Computed values

DD-PBE0 on HSE06 geometries predicts that a K substitutional on Al (K(Al)) in 2H-aluminum nitride (charge -1, spin 1/2, about Cs symmetry, nucleus: Al with 4 N at 1.88 to 1.91 Å, 3.19 Å from the atom with the most spin) has a quadrupole coupling constant CQ(²⁷Al) of 2.53 MHz and a net unpaired spin inside the atomic Voronoi polyhedron of -0.001 electrons.